Simulation summary

## cubic BaZrO₃ in Pm3̄m, #221, biaxial ε∥ = +2.4%, (110) plane
rigid-ion Morse (force field) results
energy relative to the unstrained cell: 17.00 meV/atom
mean in-plane stress, positive in tension: 7.375 GPa

## Ca₂YCr₃O₈ in P4/mmm, #123
r2SCAN meta-GGA results
net moment: 0.00 μB/atom

## ReTe2 in Pa-3
SevenNet-l3i5 (machine-learned potential) results
remark: doubtful: it includes the strain energy of another functional's geometry
energy of formation: 0.10 eV/atom

## ordered Mg₀.₂₅Cd₀.₇₅S in R3m, #160, +2.4% uniaxial deformation along [0001]
DFT (PBEsol) results
remark: doubtful: the differences between the cells may be largely numerical noise or rounding
hole mass (harmonic mean over directions): 0.380 m_e

## Ga₂AlBN₄ in Cm, #8
PET-OMAD-S (machine-learned potential) results
bulk modulus: 211 GPa

## NaLi6BiO6 in R-3m
PBE0@PBE results
theoretical smallest direct gap: 3.583 eV

## CaPb₂ in P6₃/mmc, #194, biaxial ε∥ = -3%, (0001) plane
revPBE results
volume: 34.5 Å³/atom

## CrMoO₆ in P4/mmm, #123, under 2.5 GPa
DFT (PBEsol) results
remark: doubtful
volume: 12.5 Å³/atom

## GaS in R3̄m, #166, -2% uniaxial deformation along [11̄00]
r2SCAN meta-GGA results
remark: doubtful: it includes the strain energy of another functional's geometry
energy relative to the unstrained cell: 3.023 meV/atom

## ordered W₀.₅Mo₀.₅O₃ in Imma, #74, under 6 GPa
SCAN results
theoretical band gap: 0.49 eV

## Rb3Co2Nb3O12 in P-62m
PBE+U results
net moment: 0.00 μB/atom

## orthorhombic NiGe in Pnma, +3% biaxial strain in the (001) plane, other dimensions held
vdW-DF-C09 results
density of states within about 0.2 eV of the Fermi level: 0.325 states/eV per atom
energy relative to the unstrained cell: 24.98 meV/atom
mean in-plane stress, positive in tension: 8.816 GPa

## Sr₃ZrHf₂O₉ in P4/mmm, #123, biaxial ε∥ = -2.25%, (110) plane
MACE-MPA-0 (machine-learned potential) results
volume: 14.0 Å³/atom

## ordered Hf₀.₅Zr₀.₅N in P4/mmm, #123
LAK results
volume: 12.1 Å³/atom

## PbSn3O8 in Cmmm
DFT (PBE) results
energy of formation: -1.40 eV/atom

## Li₆SiMoO₈ in Pm, #6
PET-OMAD-S (machine-learned potential) results
remark: without LO-TO splitting
top optical phonon: 879 cm-1

## NaCd in Pmmn
DFT (PBEsol) results
density of states within about 0.2 eV of the Fermi level: 0.388 states/eV per atom

## GeSb₂S₄, atomically thin sheet
PBE+D2 results
remark: doubtful: the gap is so narrow that the bands may be crossed or inverted
theoretical smallest direct gap: 0.405 eV

## Zn₂TiSnO₆ in R3, #146, same cell size and shape as Cd₂TiSnO₆
mBJ results
theoretical smallest direct gap: 3.689 eV

## Hf2SnS5Se, sheet
HSE06 hybrid DFT results
ionization energy: 6.88 eV

## Na₂Li₂OSe in R3̄m, #166
DFT (PBE) results
volume: 18.2 Å³/atom

## LaLuO₃ in P3m1, #156
DFT (PBEsol) results
remark: doubtful
mean electron mass: 1.40 m_e

## AlB3N4 in Imm2
PBE+D3(BJ) results
lattice constant a: 2.638 Å
lattice constant b: 13.25 Å
lattice constant c: 4.705 Å
density: 2.330 g/cm³
mean distance to the nearest neighbour: 1.499 Å
shortest distance from B to its first shell of neighbours: 1.366 Å

## BiSbSe3, sheet, +2% biaxial strain in its plane
HSE06 hybrid DFT results
remark: doubtful
ionization energy: 6.08 eV